Calculated properties

Formula, Space group, System, Functional, Remark, Result
"I adsorbed on clean Al(100), coverage 9.4 nm⁻²", -, "reaction 1/2 I2(g) → I(surface), surface area of 1.27 nm² per cell", rev-vdW-DF2//r2SCAN+rVV10, "r2SCAN+rVV10 missed its lab check; a rebuilt layer, which a real surface needn't reach", average reaction energy from zero to this coverage -1.35 eV; ΔE_r averaged over the coverage interval starting at 6.3 nm⁻² and ending at this coverage -1.06 eV
CO2/Rh(100), -, -, r2SCAN+rVV10//rev-vdW-DF2, the same calculation in rev-vdW-DF2 missed its lab check on binding energies, "G_ads (harmonic), 10 Pa, 200 °C 0.41 eV; G_ads (harmonic), 10 Pa, 300 °C 0.66 eV; G_ads (harmonic), 10 Pa, 400 °C 0.90 eV"
amorphous 1:4:1 indium-gallium-zinc oxide, -, "Ga atom (neighbours O at 1.85, 1.88 and 1.89 Å; H at 1.60 Å; nearest metal In at 3.04 Å; 1.6 Å from the defect) at an O vacancy holding one H (charge 0; as H on metal; the missing O was bonded to 2 Ga and 1 Zn; nearest metals Ga at 1.8 Å, Ga at 1.9 Å, Zn at 2.1 Å, Zn at 3.5 Å and In at 3.7 Å)", LAK on r2SCAN geometries, a learned potential made the glass; it may ionize in a larger cell; this form is never the stable one in HSE06, s contribution to the local spin moment in the PAW sphere 0.067 electrons; p-orbital spin population in the atom's PAW sphere 0.051 electrons; local d spin magnetization in the PAW sphere 0.000 electrons
"near-interface Si dangling bond backed by three O, SiO2 on Si0.5Ge0.5(001) strained to Si", -, "3.6 Å into the amorphous SiO2 from interface 2, total charge 0, reaction: Si-H + NH3 → Si-NH2 + H2", r2SCAN, one path at one site in one model; the products have a lower arrangement; not checked against measurements, reverse reaction barrier 1.67 eV
"a single Nb adatom on bare WC(0001), ending in W", -, unreacted with the surface, PBEsol, the same calculation in r2SCAN+rVV10 missed its lab check; the program warned about an electronic state, "atomic binding energy to the surface, referenced to the atom in vacuum (positive if bound) 6.48 eV"
"1st TS of Sc-N scission in ScN wet etching (etchant HCl, water solvent, cluster model ScCl2(H2O)-NHSc(OH)2(H2O))", -, "3 further explicit waters, etchant at 1 mol/L, its parts already together, a path on which the metal first binds the new group; at this point: Sc-Cl forms", B3LYP-D4/C-PCM, -, length of the Sc–N bond to the leaving group 2.180 angstrom; magnitude of the imaginary wavenumber 60 cm-1; forming Sc–Cl bond distance 3.760 angstrom; angle between the forming bond and the leaving-group bond 71 degrees
gas-phase conversion of GeH4 to GeH3SiHCl2 via silylation by SiH2Cl2 with release of H2, -, -, PW6B95-D3(BJ)//ωB97X-D3(BJ), not checked against measurements, molar reaction enthalpy Δ_rH at T = 298 K -2.5 kJ/mol
ZrB2 (zirconium diboride), "P6/mmm, hexagonal", point defect Si_{Zr}, r2SCAN, -, QTAIM atomic charge q(Si) 0.91 e; μ(Si) 0 Bohr magnetons; relaxation volume ΔV_rel -3.2 Å3; shortest silicon-boron distance 2.29 angstrom
grain boundary diffusion of B along the Σ5 (210)[001] symmetric tilt grain boundary in fcc Cu, -, -, RPBE, the same calculation in r2SCAN missed its lab check, total activation energy for diffusion along [001] 0.83 eV
amorphous In-Zn-O with In:Zn = 1:2, -, "Zn atom (bonded to 4 O at 1.93 to 2.07 Å), no defects, quench #5", r2SCAN with semicore states, such values missed their lab check; a learned potential made the glass, zinc-67 quadrupolar coupling C_Q -16.9 MHz
amorphous In-Zn oxide (In:Zn = 1:5), -, "Zn atom (bonded to 3 O; to 4 O without the defect; 3.11 Å from the defect) at an O vacancy holding one H (charge +1; as H on metal; the missing O was bonded to 4 Zn; nearest metals Zn at 1.9 Å, Zn at 2.0 Å, Zn at 2.1 Å, Zn at 2.1 Å and Zn at 3.5 Å)", r2SCAN, "not checked against measurements; a learned potential made the glass; without the cell's charged background, about 0.2 eV higher per unit of positive charge; with the core hole its sign may differ", "initial-state chemical shift of the Zn 1s binding energy from its mean in the defect-free film 0.86 eV; ΔE_B(Zn 1s, initial state) with respect to the same site in the defect-free cell 0.57 eV"
α-alumina, -, "V_{O}-Mg_{Al} pair, spin magnetic moments of 0 and 1 μB in charge states +1 and 0, respectively", r2SCAN, -, "configuration coordinate displacement ΔQ for the +1/0 transition 1.80 amu^½ Å; max. atomic displacement, +1/0 0.20 angstrom"
glassy Ga2O3, -, "O atom (bonded to 3 Ga; 3.54 Å from the defect) at interstitial H (charge -1; as a hydroxyl; nearest metals Ga at 2.5 Å, Ga at 2.5 Å, Ga at 2.7 Å, Ga at 3.2 Å and Ga at 3.2 Å)", LAK on r2SCAN geometries, such values missed their lab check; a learned potential made the glass; metals trap two of the electrons, ¹⁷O quadrupolar coupling constant C_Q 5.16 MHz
wurtzite Zn0.67Mg0.33O with Ge on 4.17% of the cation sites and compensating vacancies on 4.17% of the cation sites, -, "stress-free, one quasi-random Zn28Mg16Ge2O48 cell", HSE06, not checked against measurements, unit-cell parameter a 3.263 angstrom; c-axis length 5.162 angstrom
pristine monoclinic ZrO2(001), -, "etch step *ZrBr2 + HBr(g) → *ZrBr2-Br + H (on 1 O), where Br is shared with Zr (HBr splitting its H-Br bond; once the site has reacted with 2 HBr), simulation cell of 1.07 nm²", RPBE//r2SCAN+rVV10, "not checked against measurements; a barrierless path may exist; the molecule first splits at other atoms; the product isn't quite the equation's; the saddle may be that of another motion; the surface is metastable, as it has a lower form", activation barrier in the backward direction from an intermediate 0.35 eV
bimolecular gas-phase exchange ReCl5 + AlI3 → ReCl4I + AlClI2, -, -, ωB97X-D3(BJ), -, "bond length r(Re–Cl) (reactant 1, reacting bond) 2.29 angstrom; first-reactant Mayer bond order for the Re–Cl bond that undergoes reaction 1.04; Hirshfeld atomic charge on rhenium in reactant 1 0.46 e; bond distance d(Al–I) (reactant 2, reacting bond) 2.43 angstrom; Al–I Mayer bond order in the second reactant (reacting bond) 1.29; Hirshfeld (stockholder) charge of aluminum in the second reactant 0.35 e"
gas-phase dissociative ionization e⁻ + MoCl3(OEt) → MoCl2(OEt) + Cl⁺ + 2 e⁻, -, -, CCSD(T)//ωB97X-D3(BJ), not checked against measurements, thermodynamic threshold (T = 0 K) 16.24 eV
"amorphous Si2N2O with 1.7 NH2, 3.4 OH and 3.4 NH per nm²", -, "etch step (*NH)2(*O)Si(OH) + HF(g) → (*NH)2SiF(OH) + *OH (HF breaking the Si-O back bond), at the Si that starts bonded to O at 1.62, O at 1.66, N at 1.70 and N at 1.73 Å, whose 1.66 Å bond breaks, 1.18 nm² cell", rev-vdW-DF2//r2SCAN+rVV10, "not checked against measurements; one patch of a glass that a learned potential made; one site of one small amorphous model; the product has a lower form; the surface is metastable, as it has a lower form", E(product) − E(separated reactants) at the best site found -0.73 eV
otherwise H-terminated Si(111), -, "band of the Si-Si stretch of SiH3 bonded to Si (mixed with the motion of the slab's own bonds; 2 modes per cell) at the reacting site after the step Si2H6(g) → SiH3* + SiH3* (at two neighbouring top atoms (bare Si and bare Si)), in-plane cell area of 1.2 nm²", PBEsol, the product may have lower forms, average length of the stretching bonds 2.347 angstrom
parallel bilayer heterostructure with the top CdCl2 layer translated over the bottom GaSe layer from AbbA BcA to AbbA CaB stacking, -, "stacking sequence read from the bottom up, capital letters denote anions, lattice-matched by strain", LDA, not checked against measurements, peak interlayer shear stress (out of AbbA CaB stacking) 255 MPa
bilayer of PtSSe (S-Pt-Se from the bottom) on PtSSe (Se-Pt-S from the bottom) in AcB CbA stacking, -, "registry given bottom first, anions in caps", r2SCAN+rVV10, not checked against measurements, distance from the top atomic plane of the lower layer to the bottom atomic plane of the upper layer 3.010 angstrom; in-plane rigid-layer mode frequency 13.3 cm-1; interlayer breathing mode of rigid layers 28.7 cm-1
single C atom adsorbed on W(211), -, -, RPBE, the same calculation in r2SCAN+rVV10 missed its lab check on barriers, "E_d (hopping, easiest direction) 0.670 eV; hopping diffusion barrier along the second easiest direction 0.930 eV"
"La-substituted ZnO in the rocksalt structure (cation-site occupancy: 4.17% La, 2.08% compensating vacancies)", -, "stress-free, Zn45La2O48 SQS supercell, one configuration", r2SCAN, the same calculation in r2SCAN+rVV10 missed its lab check, E − E_wz 197.0 meV per formula unit
"NH2/NH-terminated β-Si3N4(10-10) (4.5 NH2 nm⁻², 4.5 NH nm⁻²)", -, "band of the symmetric C-H stretch of CH3 bonded to Si (3 modes per cell) at the reacting site after the step N-H* + SiMe3(NMe2) → N-SiMe3* + HNMe2, in-plane cell area of 1.3 nm²", r2SCAN+rVV10, such values missed their lab check in r2SCAN+rVV10; the product may have lower forms, harmonic frequency ω of the band's lowest-frequency mode 3001 cm-1; ω_harm (highest mode of the band) 3014 cm-1; harmonic frequency ω seen with the IR field perpendicular to the surface plane 3012 cm-1; harmonic vibrational wavenumber for polarisation in the surface plane 3005 cm-1